According to WC, AlC2InV4 (space group P-6m2, no. 187) (under an applied pressure of 3 GPa) has a density of states within about 0.2 eV of the Fermi level of 0.606 states/eV per atom.